| crystal | symmetry | case | method | remark | result |
|---|---|---|---|---|---|
| dimer-reconstructed Si(100)-(2×1) surface with each dimer atom capped by one H | - | etch step (*Si)2SiCl2 → the surface without it + SiCl2(g) (SiCl2 leaving; once the site has reacted with 1 HCl), 1.18 nm^2 surface supercell | rev-vdW-DF2//r²SCAN+rVV10 | r2SCAN+rVV10 missed its lab check on desorption | reaction energy with the separated products as the final state 2.99 eV; desorption energy (E_des) of the gas-phase product 0.41 eV |
| interstitial H at the coincidence interface of B20 CoSi(001) with bcc Ta(110) | - | most favorable interstitial site, one solute per 1.15 nm² of interface, 6:15 coincidence of surface cells, twist angle 1°, in-plane strains of 2.7% and -3.2% in Ta | r2SCAN meta-GGA | not checked against measurements; an idealized interface, with no sites tried inside the Ta; the host has moments that may be an artifact; the interface was relaxed in a higher electronic state | segregation energy from the CoSi lattice interior, interstitial reference site (negative = stable segregation) -1.37 eV |
| β-Si3N4 | P63/m | interstitial Pt, in its lowest form at each charge | DD-r²SCAN | not checked against measurements | relaxation volume at charge +1, Fermi level at the top of the valence band 3.7 Å3; trace of the relaxation volume tensor for q = +1, E_F at the CBM 5.9 Å3 |
| Si–O scission (cluster: Si(CH3)3-OSiH3, model for: low-k OSG, etchant: aq. OH⁻) | - | 3 added explicit waters, c(etchant) = 1 mol/L, along the associative path | DLPNO-CCSD(T)/CBS//B3LYP-D4 plus ωB97M-V/SMD solvation | this method missed its lab check | activation free energy at 25 °C (largest rise from the reactants or any earlier minimum) 76.5 kJ/mol; log10 of the Eyring rate constant per bond (s⁻¹) at 25 °C and 1 M etchant -0.6 |
| CoCp adsorbed on Co/Si-terminated CoSi2(110) | - | - | optB88-vdW//rev-vdW-DF2 | the same calculation in rev-vdW-DF2 missed its lab check | formation energy relative to Co(s), CH4(g) and H2(g) 4.37 eV |
| reaction In(OAc)2(g) + e⁻ → In(OAc)⁻(g) + OAc(g) | - | - | B2GP-PLYP-D3(BJ)//ωB97X-D3(BJ) | not checked against measurements | thermochemical threshold at 0 K 1.83 eV |
| a-In–Ga–Zn–O with cation ratio In:Ga:Zn = 1:2:1 | - | O atom (of those within 4 Å) whose 1s level changes most at an O vacancy holding one H (charge -1; with two electrons trapped on metals) | HSE06 ΔSCF on r²SCAN geometries | not checked against measurements; a learned potential made the glass; without the cell's charged background, about 0.2 eV higher per unit of positive charge; some sites may ionize in a larger cell; some sites aren't minima in HSE06; some sites include a lasting rearrangement of the glass; most sites are probably less stable than at charge +1 | mean O 1s core-level binding-energy shift over 12 sites (relative to the O mean in the defect-free film) -0.30 eV; O 1s chemical shift with respect to the average O 1s binding energy in the defect-free film, lowest of 12 sites -1.02 eV; O 1s chemical shift with respect to the average O 1s binding energy in the defect-free film, highest of 12 sites 0.30 eV |
| free-standing (001) slab of tetragonal (P42/nmc) ZrO2 with 6 cation layers | - | indexed in a 3.6 × 3.6 × 5.2 Å basis, double-sided HF adsorption, 1 per side per 26 Å² cell | r²SCAN+rVV10 | not checked against measurements; the film left that phase as it relaxed, and what it became depends on the search | half the slab's total excess 2D stress along the 5.08 Å lattice vector (tensile positive) 1.12 N/m; excess in-plane normal force per unit width per face perpendicular to the 5.08 Å cell edge (positive in tension) 0.22 N/m; absolute excess shear stress per surface along the 5.08 Å lattice vector 1.93 N/m |
| RhSi | P213 | - | r2SCAN meta-GGA | not checked against measurements | area-normalised bulk conductance in the ballistic limit ([1-21] direction, 300 K) 0.0988 ×10¹⁵ S/m² |
| half-monolayer (2×1) phase of O in triply coordinated sites on Mo(110) | - | B atom (in BH3; bonded to 3 H, and to O and Mo of the surface) of reacted B2H6 (split into B2H5 (on Mo and O) and H (on Mo)), adsorbed at a surface density of 0.89 × 10¹⁴ per cm² | r²SCAN+rVV10 | other products may be lower | min. B-H bond distance 1.19 angstrom; longest B-H bond distance 1.31 angstrom; interatomic distance of the B-O bond (adsorbate to substrate) 1.44 angstrom; interatomic distance of the B-Mo bond (adsorbate to substrate) 2.59 angstrom; height relative to the topmost heavy atom of the surface before adsorption 1.3 angstrom |
| amorphous SiCN:H with a hydrogen content of 21 at.% (simulation cell Si46N32C26H28) | - | reaction Si-N + H2O → Si-OH + H-N of one molecule with one Si-N bond, one representative 1.79 Å bond, attacked Si coordinated by 3 N and 1 C, leaving N by 3 Si at 116° and 120° to that bond | rev-vdW-DF2 on r²SCAN+rVV10 geometries | not checked against measurements; the glass is a bond-switching model; this glass's gap and easiest reactions may be those of defects | reactant complex energy with respect to the isolated molecule and the empty glass -0.48 eV |
| amorphous Ta2O5 with 4.7 OH per 100 Å² of surface | - | reaction O-H* + HfCl4 → O-HfCl3* + HCl at a full inhibitor layer of butanethiol (bound by BuSH + OH* → C4H9S* + H2O; 3.1 per nm²), less one molecule per cell,, in-plane cell area 1.27 nm², pressure of the gas 10 Pa | transition-state theory on optB88-vdW//r²SCAN+rVV10 | not checked against measurements; an unconfirmed saddle; one patch of a glass that a learned potential made; the separated products may be too high; the slab has a lower form; with estimated vibrations | log10 of the net rate per site in s⁻¹ at 150 °C, ignoring competing reactions 3.6; log10 of the net rate per site in s⁻¹ at 250 °C, ignoring competing reactions 4.1; log10 of the net rate per site in s⁻¹ at 350 °C, ignoring competing reactions 4.1 |